Calculated properties

Sr + Rh system (two neutral atoms in free space), lowest-energy electronic solution found by scalar-relativistic r2SCAN => HOMO eigenvalue at an interatomic distance of 0.7 Å -2.17 eV, HOMO eigenvalue at an interatomic distance of 0.8 Å -2.39 eV, HOMO eigenvalue at an interatomic distance of 0.9 Å -2.67 eV, HOMO eigenvalue at an interatomic distance of 1 Å -2.80 eV, HOMO eigenvalue at an interatomic distance of 1.1 Å -2.85 eV, HOMO eigenvalue at an interatomic distance of 1.2 Å -2.84 eV
(100) slab in vacuum with 9 cation layers cleaved from bulk rock-salt GaN (space group Fm-3m), zero adsorbate coverage by r2SCAN+rVV10 (remark: not checked against measurements) => mean d(M–N_5c) at the surface 2.11 Å, average Bader charge on surface N atoms bonded to 5 cations -1.65 e
gas-phase dissociation RhMe3⁻ → RhMe2⁻ + CH3 by ωB97M-V//ωB97X-D3(BJ) (remark: not checked against measurements) => reaction energy for dissociation at 0 K 2.03 eV
B_Si in RhSi(011) (MnP type, Si termination, depth 1.4 Å), lattice parameters b < a < c by BEEF-vdW on rescaled rev-vdW-DF2 geometries (remark: the same calculation in rev-vdW-DF2 missed its lab check on pure metals) => substitutional incorporation energy (B source: gaseous BH₃ minus 3/2 H₂, Si sink: crystalline Si) 0.87 eV, ΔE_seg (this site minus the equivalent site at 4.2 Å depth) -0.12 eV
gas-phase dissociation SiH3(OtBu) → SiH2(OtBu) + H by r2SCAN-D4//ωB97X-D3(BJ) (remark: not checked against measurements) => D_0 3.71 eV
a single Rh adatom on Mo(100) by DFT (PBEsol) => d_TS(ad–Mo), shortest, lowest-barrier hop 2.36 Å, height above the topmost atom of the clean surface at the saddle point of the lowest-barrier hop 1.89 Å, Bader charge at the transition state of the lowest-barrier hop -0.57 e, size of the adatom's Hirshfeld spin moment at the activated state of the easiest hop 0.00 Bohr magnetons
In-Ga-O in the amorphous phase (In:Ga at. ratio 3:1), Ga atom (bonded to 4 O at 1.83 to 1.88 Å), non-defective cell, melt-quench realization 4 by r2SCAN with semicore states (remark: such values missed their lab check; a learned potential made the glass) => C_Q (e²qQ/h) of ⁷¹Ga 15.3 MHz
[Ge(C₂H₂O₃)(OH)₂(H₂O)](aq), trigonal bipyramidal, singlet, ligand bound by 1 alcohol O and 1 carboxyl O; ligand, in any protonation state: glycolate by B3LYP-D4/C-PCM with no outer waters => O–H bond length of the H with the most positive partial charge 0.974 Å, ZPE 257.9 kJ/mol, CN of Ge 5
ordered Hf₀.₅Zr₀.₅O₂ [Pc, monoclinic], Mn-for-Hf substitution (MnHf), ordered phase of the alloy, minimum-energy defect configuration at each q by hybrid DFT (HSE06) (remark: not checked against measurements) => E(0/1-) - E_VBM 1.80 eV, pressure coefficient of ε(0/-1) − E_V 8 meV/GPa, ∂(E_CBM − ε(0/-1))/∂P 3 meV/GPa
aqueous oxidation of the Si-H bond of Si(SiH3)3-H (a cluster model of silicon) by H2O2 with HCl, 1 mol dm⁻³ preassociated etchant, 3 further water molecules treated explicitly, oxidation in one elementary step by ωB97M-V/SMD//B3LYP-D4 (remark: this method missed its lab check; probably too high, as this functional overestimates saddles with a long O-O bond) => contribution of the gas-phase electronic energy to Δ‡G at T = 25 °C 58.5 kJ/mol, implicit-solvent correction to the activation free energy at 25 °C 36.1 kJ/mol, ZPE correction to the activation free energy at 25 °C -6.4 kJ/mol, thermal enthalpy correction to ΔG‡ (excluding ZPE) at 25 °C 3.0 kJ/mol, entropic barrier −TΔS‡ at 25 °C 47.9 kJ/mol
low-density a-InGaZnO₄ (ρ = 5.53 g/cm³), O atom (bonded to 2 Ga and 1 Zn; 3.72 Å from the defect) at an O vacancy holding two H (charge +2; as one H on metal and a hydroxyl; the missing O was bonded to 2 In and 1 Zn; nearest metals In at 2.1 Å, In at 2.1 Å, Zn at 2.6 Å, Zn at 3.6 Å and Zn at 3.6 Å) by HSE06 on r2SCAN geometries (remark: such values missed their lab check; a learned potential made the glass) => ¹⁷O NMR quadrupolar coupling parameter C_Q 5.48 MHz
bare (0001) face of ruthenium, reaction [C6H13S]* + Ru(tmm)(CO)3 → [C6H13S]Ru(tmm)(CO)2* + CO (Ru(tmm)(CO)3 = tricarbonyl(trimethylenemethane)ruthenium) at a full inhibitor layer of hexanethiol (bound by HexSH → C6H13S* + ½ H2; 5.7 per nm²), A = 1.57 nm², P = 10 Pa by transition-state theory on r2SCAN+rVV10 (remark: not checked against measurements; a higher saddle may lie on the way; from a constrained structure, not a true saddle; with estimated vibrations) => activation energy for reaction out of the adsorbed state from the Arrhenius equation at 250 °C 2.33 eV, log10 of the attempt frequency for reaction from the adsorbed state in s⁻¹ at 250 °C 12.5, log10(k/s⁻¹) from the adsorbed state at 250 °C -10.0, log10 of the reaction probability at 250 °C -25.9
gaseous FeCl2(CO)4, name: tetracarbonyldichloroiron by ωB97X-D3(BJ) => vibrational zero-point energy 1.007 eV
gaseous CuCp(OH)⁺, triplet, cation of: (cyclopentadienyl)(hydroxo)copper by ωB97X-D3(BJ) => vibrational zero-point energy 2.578 eV
quartz (SiO₂) [P3₂21, trigonal], Au at an interstitial site (Auᵢ), charge +2, spin 1/2, about C2 symmetry, nucleus: Si with 4 O at 1.57 to 1.70 Å, 2.88 Å from the atom with the most spin, mean of 2 alike by PBEsol on HSE06 geometries (remark: the isotropic part lacks core polarization) => isotropic ²⁹Si hyperfine parameter A_iso 5.47 MHz, axial spin-dipolar term b of the ²⁹Si A-tensor (A∥ = a_iso + 2b) 0.36 MHz
[TiF₃(H₂O)₃](aq), octahedral, S = 1/2 by B3LYP-D4/C-PCM with no outer waters => minimum bond length r_min(Ti–F) 1.878 Å, d_max(Ti–F) 1.923 Å, shortest titanium–water bond length 2.169 Å, Ti–H2O bond length (max) 2.275 Å
a-Al₂O₃ (7.2 OH/nm²), reaction BuNH2 → C4H10N* + H* (by N-H scission; BuNH2 = butylamine), A = 1.11 nm², P = 10 Pa by transition-state theory on optB88-vdW//r2SCAN+rVV10 (remark: r2SCAN+rVV10 missed its lab check on sticking probabilities; one patch of a glass that a learned potential made; the product can fall back, so it assumes a further step that takes 1 s; the slab has a lower form; with estimated vibrations) => log10 of net reaction events per site per second at 150 °C, disregarding competing reactions -13.6, log10 of net reaction events per site per second at 250 °C, disregarding competing reactions -11.1, log10 of net reaction events per site per second at 350 °C, disregarding competing reactions -10.0, log10 of net reaction events per site per second at 450 °C, disregarding competing reactions -10.5
vapor-phase oxidative addition reaction between Ir(acac)(CO) and NH₃ yielding IrH(acac)(NH₂)(CO), acac: acetylacetonate by r2SCAN-D4//ωB97X-D3(BJ) (remark: the same calculation in ωB97M-V missed its lab check on activation energies) => singlet TS enthalpy relative to isolated reactants (T = 298 K) -82.8 kJ/mol
In-Ga-O in the amorphous phase (In:Ga at. ratio 1:1), O atom (bonded to 2 In and 1 Ga; 3.12 Å from the defect) at interstitial H (charge -1; as H on metal; nearest metals Ga at 1.6 Å, Ga at 2.0 Å, Ga at 2.8 Å, In at 3.2 Å and In at 3.2 Å) by LAK on r2SCAN geometries (remark: such values missed their lab check; a learned potential made the glass; usually not the lowest form at this charge) => ¹⁷O NMR quadrupolar coupling parameter C_Q 5.62 MHz
benzene adsorbed on amorphous HfO2 with 6.7 OH per nm², coverage 0.84 per nm², intact by ωB97M-V//r2SCAN+rVV10 (remark: not checked against measurements; one small patch, and a learned potential made the glass) => adsorption energy (negative if bound) -0.77 eV
tetragonal Hf₀.₅Zr₀.₅O₂:Ti (P42/nmc, Ti at 6.25% of cations), epitaxial constraint: polar phase (111), biaxial strain +3%, orientation of lowest energy for this phase, 1 SQS, Hf₁₅Zr₁₅Ti₂O₆₄ by HSE06 on r2SCAN+rVV10 geometries (remark: not checked against measurements; the tetragonal cell is distorted, and is tetragonal only on average) => HOMO energy relative to the polar Pca2_1 film, anion-aligned -0.05 eV, CBM relative to the polar Pca21 film's CBM, anion-aligned 0.23 eV
TiF₄ adsorbed on the clean Si-Co-Si-terminated CoSi₂(111) surface, molecular adsorption, coverage 0.91 nm⁻² by r2SCAN+rVV10 => shortest Ti(adsorbate)-Co(surface) bond length 2.45 Å, shortest F(adsorbate)-Si(surface) bond length 1.75 Å, largest Δr(Ti–F) upon adsorption 0.294 Å
AlCl₃ on the Al/Ir-terminated (110) surface of IrAl by RPBE//rev-vdW-DF2 (remark: the same calculation in rev-vdW-DF2 missed its lab check) => adsorption energy E_ads (negative = bound) -1.08 eV, formation energy E_f with respect to solid aluminum and gaseous HCl and H₂ -3.97 eV
amorphous Si₃N₄ surface with 4.3 NH₂ nm⁻² and 4.3 NH nm⁻², HfCl4 adsorbed on a full inhibitor layer of butyltrihydroxysilane (bound by Si(nBu)(OH)3 + NH2* → SiC4H11O3* + NH3; 3.4 per nm²), 1.16 nm² periodic slab model by ωB97M-V//r2SCAN+rVV10 (remark: not checked against measurements; includes a rearrangement of the surface; it binds more strongly between the inhibitors; one patch of a glass that a learned potential made; the slab has a lower form) => molecular adsorption energy (negative if bound) -1.37 eV
dissociation of adsorbed CH₃N into adsorbed CH₃ and adsorbed N on the Ru/Si-terminated (110) surface of CsCl-type RuSi by harmonic transition-state theory on RPBE//rev-vdW-DF2 => base-10 logarithm of the forward reaction rate constant in s⁻¹ at 200 °C -6.4, base-10 logarithm of the forward reaction rate constant in s⁻¹ at 300 °C -3.0, base-10 logarithm of the forward reaction rate constant in s⁻¹ at 400 °C -0.5, 300 °C reverse rate constant per site at unit coverages, log10(k/s⁻¹) 2.1
B(Hf) substitutional point defect at the 180° domain wall with (010) wall plane in FE orthorhombic Pca2_1 Hf₀.₅Zr₀.₅O₂, Pbca-like DW, reversed tetragonal mode, in-register polar layers, c-layered cations, q = -1, defect at nonpolar parent position (0, 0, 0), A_DW = 53 Å² per defect, DW motion via the through-cation-plane O path by r2SCAN on r2SCAN+rVV10 geometries (remark: not checked against measurements; an upper bound; uncorrected for its images' field, which can attract the wall) => E_a for the wall step through the defect, easier direction 1.903 eV, barrier to the wall stepping through the defect in the less favorable direction 1.912 eV, maximum cumulative energy rise as the domain wall passes the defect, easier direction 1.939 eV, highest overall energy barrier for domain-wall motion past the defect in the harder direction 1.940 eV
disordered RuO2 layer on Ru(0001), with 3.8 OH per nm² (a model of ruthenium's native oxide), reaction AcOH → OAc* + H* (by O-H scission; AcOH = acetic acid), 1.57 nm² cell, gas at 10 Pa by transition-state theory on optB88-vdW//r2SCAN+rVV10 (remark: r2SCAN+rVV10 missed its lab check on sticking probabilities; a lower path may exist; its electronic state is in doubt; one patch of a glass that a learned potential made; the product can fall back, so it assumes a further step that takes 1 s; the saddle may be that of another motion; with estimated vibrations) => log10 of net reaction events per site per second at 150 °C, disregarding competing reactions 0.2, log10 of net reaction events per site per second at 250 °C, disregarding competing reactions -0.9, log10 of net reaction events per site per second at 350 °C, disregarding competing reactions -2.9, log10 of net reaction events per site per second at 450 °C, disregarding competing reactions -4.4
amorphous indium gallium zinc oxide with an atomic ratio of In:Ga:Zn = 10:1:1, In atom (neighbours O at 2.04, 2.07, 2.10 and 2.31 Å; H at 1.89 Å; nearest metal In at 3.19 Å; 1.89 Å from the defect) at an O vacancy holding two H (charge 0; as two H on metals; the missing O was bonded to 2 In, 1 Ga and 1 Zn; nearest metals Ga at 2.2 Å, Zn at 2.2 Å, In at 2.2 Å, In at 2.3 Å and In at 3.6 Å) by LAK on r2SCAN geometries (remark: such values missed their lab check, which had only other elements; a learned potential made the glass) => nuclear quadrupole interaction constant C_Q(¹¹⁵In) 209 MHz, η_Q 0.68
gas-phase reaction LaCl3(PH3) → LaCl3 + PH3 by ωB97M-V//PBE0-D3(BJ) (remark: not checked against measurements) => DH_298 (bond dissociation enthalpy) 62.2 kJ/mol, reaction Gibbs energy, Δ_rG, at T = 298 K and p = 1 bar 22 kJ/mol, reaction Gibbs energy, Δ_rG, at T = 500 K and p = 1 bar -7 kJ/mol, reaction Gibbs energy, Δ_rG, at T = 700 K and p = 1 bar -35 kJ/mol
gaseous CHF2I, name: difluoroiodomethane by ωB97M-V//ωB97X-D3(BJ) => I 5p AO contribution to the ionized MO (vertical ionization) 98 %, RMS radius of the vertically ionized orbital 1.5 Å
Cu(100) (clean surface), ordered monolayer of the alkyne C10H18 (R-C≡CH → RCC* + ½ H2, R = octyl), Γ = 3.94 molecules nm⁻², 1/cell by r2SCAN+rVV10 on rev-vdW-DF2 geometries (remark: this kind of calculation missed its lab check; such changes were mostly too negative) => coating-induced work function change -1.59 eV
a-SiCN:H (21 at.% H, Si₄₆N₃₂C₂₆H₂₈), reaction Si-H + H2O → Si-OH + H2 of one molecule with one Si-H bond, at one 1.49 Å bond picked for a low transition state and for a low product, with the attacked Si bonded to 1 H and 3 N, and the leaving H to 1 Si by r2SCAN on r2SCAN+rVV10 geometries (remark: not checked against measurements; the glass is a bond-switching model; this glass's gap and easiest reactions may be those of defects) => reactant complex energy with respect to the isolated molecule and the empty glass -0.49 eV